Computed values

## Co (Fm-3m), free-standing 0.59 nm diameter [100] nanowire, 9 atoms per repeat, in a competing spin state with moments of up to 2.16 μB that sum to 18.31 μB
r2SCAN on rescaled PBEsol geometries results
remark: not checked against measurements; another spin state competes
ballistic conductance per cross-sectional area (300 K, current along the wire): 1.41 ×10¹⁵ S/m²